With r2SCAN, we obtain for cubic CoHfPdZn in F-43m a Hf 5d PDOS at E_F (states/eV/Hf atom) of 0.61, a Co 3d PDOS at E_F (states/eV/Co atom) of 0.24, a Pd 4d PDOS at E_F (states/eV/Pd atom) of 0.14 and a Zn 3d PDOS at E_F (states/eV/Zn atom) of 0.010.
With r2SCAN, we obtain for orthorhombic AlLa2Rh2 in Cmce a La 5d PDOS at E_F (states/eV/La atom) of 0.96, a La 4f PDOS at E_F (states/eV/La atom) of 0.12, a Rh 4d PDOS at E_F (states/eV/Rh atom) of 0.41 and an Al 3p PDOS at E_F (states/eV/Al atom) of 0.82.